Within HSE06 hybrid DFT, orthorhombic CrO3Si in Pmma (spin spiral, turn angle 120°) is found to have a computed band gap of 3.4 eV.
MoMn2Al5 in I4/mmm (-4.5% uniaxial strain along [100], other dimensions held) was studied in HSE06 hybrid DFT, where its magnetic moment equals 0.8 μB per atom.
Within rSCAN, trigonal CdGeO6Te in P-31m is found to have a computed band gap of 0.0 eV.
Within optB86b-vdW, ScTiCo2 in P4/mmm is found to have a magnetic moment of 0.2 μB per atom.
Rb2LiCrI6 in P-3m1 (-2.25% biaxial strain in the (0001) plane, other dimensions held) was studied in PBEsol+DMFT, where its computed band gap equals 1.4 eV.
Within HSE06 hybrid DFT, orthorhombic scandia in Pbca (+1.2% isotropic strain within the (100) plane) is found to have a computed smallest direct gap of 5.797 eV, an energy relative to the unstrained cell of 3.267 meV/atom and a mean in-plane stress, positive in tension of 3.760 GPa. As measured, unstrained Sc2O3 (Ia-3) has a band gap of 5.7 eV.
Within r2SCAN meta-GGA, Cd4AsSe2I in Ama2 is found to have a volume of 31 Å³ per atom.
monoclinic AgAl2Cu3Ga2Te8 in C2 (+0.8% isotropic strain within the (001) plane) was studied in PBEsol0, where its computed band gap equals 1.5 eV.
Au2Ag3 in R-3m was studied in EAM (force field), where its shear modulus (Hill average) equals 33.16 GPa, its Young's modulus (Hill average) equals 91.24 GPa, its elastic constant C11 equals 187.3 GPa, its elastic constant C12 equals 106.2 GPa, its elastic constant C13 equals 85.18 GPa and its elastic constant C33 equals 177.7 GPa.
Within DFT (PBEsol), ZrFe2B4 in Immm is found to have a volume of 9 Å³ per atom.
U2Hf in P6/mmm was studied in r2SCAN meta-GGA, where its computed band gap equals 0.0 eV.
Within B1WC, tetragonal AlGaIn2S4 in I-4 is found to have a computed smallest direct gap of 2.637 eV.
rhombohedral Al3In2P5 in R3m was studied in SevenNet-l3i5+D3(BJ) (machine-learned potential), where its shear modulus (Hill average) equals 34.19 GPa, its Young's modulus (Hill average) equals 88.33 GPa, its elastic constant C11 equals 120.2 GPa, its elastic constant C12 equals 45.28 GPa, its elastic constant C13 equals 39.70 GPa and its elastic constant C33 equals 147.9 GPa.
Within DFT (PBEsol), rhombohedral AuLuO2 in R-3m is found to have a computed smallest direct gap of 2.453 eV.
Within r2SCAN meta-GGA, chalcopyrite silver aluminium selenide in I-42d (under uniaxial strain of +1.6% in the [110] direction) is found to have a median energy of the optical transitions of 5.836 eV, an energy relative to the unstrained cell of 1.010 meV/atom and a uniaxial stress, positive in tension of 0.837 GPa.
Within r2SCAN+rVV10, tetragonal Ge2Ni2Y in I4/mmm is found to have a density of states within about 0.2 eV of the Fermi level of 0.630 states/eV per atom.